Calculated properties

## Ca₄PBiO in I4mm
SevenNet-0 (machine-learned potential) results
formation energy from the elements: -1.59 eV per atom

## Ag2In in C2/c
r2SCAN+rVV10 results
formation energy from the elements: -0.05 eV per atom

## AlTiPt₆ in P4/mmm
r²SCAN results
formation energy from the elements: -0.85 eV per atom

## PdSiS₃ in C2/m
LDA results
remark: doubtful: it includes the strain energy of another functional's geometry
formation energy from the elements: -0.63 eV per atom

## InGa₃SbAs₃ in Pm
GGA-PBEsol results
formation energy from the elements: -0.21 eV per atom

## LaCuSn in F4̄3m
HSE results
remark: doubtful: it includes the strain energy of another functional's geometry
formation energy from the elements: -0.71 eV per atom

## Lu3Sc3TaO12 in R3
optB88-vdW results
remark: doubtful: it includes the strain energy of another functional's geometry
formation energy from the elements: -3.65 eV per atom

## In₅P₂Bi₃ in I4̄m2
HSE results
formation energy from the elements: -0.10 eV per atom